Computed values

DFT-r2SCAN run on amorphous In-Ga-Zn-O (In:Ga:Zn = 1:3:6), O atom (bonded to 1 In, 1 Ga and 2 Zn; 3.23 Å from the defect) at interstitial H (charge -1; as H on metal; nearest metals Zn at 1.6 Å, In at 2.2 Å, Zn at 2.6 Å, Ga at 2.7 Å and Ga at 3.1 Å) (remark: not checked against measurements; a learned potential made the glass; usually not the lowest form at this charge; includes a lasting rearrangement of the glass; without the cell's charged background, about 0.2 eV higher per unit of positive charge; with the core hole its sign may differ) finished: initial-state O 1s binding-energy shift (relative to its element's mean in the defect-free film) = -0.29 eV, initial-state O 1s binding-energy shift (relative to the same atom without the defect) = -0.19 eV
r²SCAN+rVV10 on rev-vdW-DF2 geometries run on bare Rh(111) substrate, ordered monolayer of the alkyne C10H18 (R-C≡CH → RCC* + ½ H2, R = octyl), molecular coverage 5.36 nm⁻², 1 per periodic cell (remark: this kind of calculation missed its lab check; such changes were mostly too negative) finished: change in work function on coating = -1.51 eV
r²SCAN + harmonic transition-state theory run on tantalum mononitride (TaN) in P-62m, no. 189, I(i) diffusion, kick-out configuration with I in place of N at the energy minimum, transport along the fastest axis [001] (remark: not checked against measurements; the small cell strains the interstitial, raising its energy; the small cell strains the saddle, raising its energy; one saddle of the network is mostly a move of host atoms, with an assumed prefactor; a lower path may have been missed; most of the impurity would be trapped at vacancies, so a measured diffusivity would be lower) finished: log10 of the diffusivity in m²/s (100 °C) = -60.4, log10 of the diffusivity in m²/s (400 °C) = -36.6, log10 of the diffusivity in m²/s (800 °C) = -25.6, activation energy of diffusion (Arrhenius slope at 400 °C) = 3.95 eV, log10 of the diffusion prefactor D0 in m²/s (400 °C) = -7.1
binary-encounter-Bethe (BEB) theory on G0W0 levels//ωB97X-D3(BJ) run on gaseous WF4(OH), name: tetrafluoro(hydroxo)tungsten (remark: not checked against measurements) finished: electron-impact ionization rate coefficient (Maxwellian electrons, kT = 2 eV) = 9.1e-17 m³/s, electron-impact ionization rate coefficient (Maxwellian electrons, kT = 3 eV) = 8.7e-16 m³/s, electron-impact ionization rate coefficient (Maxwellian electrons, kT = 5 eV) = 7.4e-15 m³/s, electron-impact ionization rate coefficient (Maxwellian electrons, kT = 10 eV) = 5.1e-14 m³/s
HSE06 on r²SCAN geometries run on amorphous In-Zn mixed oxide with a molar In-to-Zn ratio of 1:1, O atom (bonded to 3 In; 1.61 Å from the defect) at an O vacancy (charge +2; the missing O was bonded to 4 In; nearest metals In at 2.2 Å, In at 2.3 Å, In at 2.4 Å, In at 2.8 Å and Zn at 3.2 Å) (remark: such values missed their lab check; a learned potential made the glass) finished: quadrupole coupling C_Q of ¹⁷O = 3.62 MHz
harmonic transition-state theory on rev-vdW-DF2 run on reaction AlH(CH3)2* → AlH(CH3)* + CH3* on Al-terminated RuAl(100) precovered with 1.9 dmbd per nm², 1.61 nm² cell, dmbd: 2,3-dimethylbutadiene (remark: this method missed its lab check on clean surfaces' barriers) finished: log10 of the forward rate constant in s⁻¹ (200 °C) = 4.5, log10 of the forward rate constant in s⁻¹ (300 °C) = 6.0, log10 of the forward rate constant in s⁻¹ (400 °C) = 7.0, log10 of the reaction probability per collision from the gas (300 °C, if the layer doesn't block it) = 0.0
HSE06//r²SCAN+rVV10 run on initially bare tetragonal SrTiO3(001), TiO2-ended, after replacing 2.5 O per nm² by 2 Cl each, removal of one surface atom as TiCl4(g), 1.21 nm² cell (remark: not checked against measurements; an upper bound) finished: removal energy (at the easiest site found, with any ligands taken from the surface) = 4.07 eV
DD-PBE0 on HSE06 geometries run on monoclinic hafnium dioxide, Zr(Hf)–Cu(i) pair, +2 charge state, S = 1/2, symmetry close to C1 finished: net spin on all the Cu atoms = 0.62 electrons, net spin on all the Hf atoms = -0.01 electrons, net spin on all the O atoms = 0.39 electrons, net spin on all the Zr atoms = 0.00 electrons